DFT results

Q: What does Boltzmann equation in r2SCAN give for orthorhombic Ba2Ta2O7 (space group Cmcm)?
A: The off-diagonal fraction κOD/κL at 300 K (BTE, r2SCAN) is 14.36 %, the ⟨Γ/ω⟩ (phonon BTE, r2SCAN, 300 K) is 2.87 % and the lattice thermal conductivity (κxx + κyy + κzz)/3 at 300 K in r2SCAN is 3.47 W/mK.

Q: What does DFT-r2SCAN give for orthorhombic Cu6Ag (space group Immm)?
A: The density is 9.41 g/cm3, the energy above the convex hull of competing phases is 57 meV atom⁻¹, the cohesive energy (E_coh) is 3.69 eV atom⁻¹ and the DOS at the Fermi level is 0.30 per eV per atom.

Task: estimate the DFT-r2SCAN result for hexagonal LaAu2Zn3 (space group P6/mmm).
Answer: bulk modulus K 100 GPa

Q: What does DFT-r2SCAN give for the (010) face of orthorhombic CaAg10Al2 (space group Fmmm)?
A: The work function is 4.09 eV.

Task: estimate the BSE on r2SCAN result for thortveitite-type indium disilicate (element: O, site: O2).
Answer: E_CBM − E_peak for the first O K-edge XANES peak (BSE) -0.1 eV and O K-edge XLD 2.53 Mb

Q: What does r2SCAN, with independent particles give for orthorhombic Ca3Ag6In5 (space group Immm)?
A: The 365 nm k value of the film is 2.46 and the film n at 365 nm is 1.33.

Task: estimate the DFT-r2SCAN result for orthorhombic Bi2Al4O9 (space group Pbam).
Answer: LTC in the direction of easiest heat flow at 300 K from the phonon Boltzmann equation at the r2SCAN level 9.46 W/mK

Q: What does an independent-particle absorption spectrum (r2SCAN, shifted to HSE06's gap) give for jeppeite (potassium hexatitanate) (gap: HSE06, wavelength: 589, thickness: 500)?
A: The theoretical offset of the absorption edge above Eg is 0.07 eV, the refractive index n (λ = 589 nm) is 2.17 and the Δn(589 nm) is 0.119.